First-principles data

formula, symmetry, method, result
Sc5FeCu4, "P4/mmm, #123", DFT (r2SCAN), mean Bader basin volume (Sc) 11.6 Å³; mean Bader basin volume (Fe) 22.6 Å³; mean Bader basin volume (Cu) 22.2 Å³
ScPd4Zn3, R-3m, DFT (r2SCAN), mean Bader basin volume (Sc) 9.8 Å³; mean Bader basin volume (Pd) 18.2 Å³; mean Bader basin volume (Zn) 12.0 Å³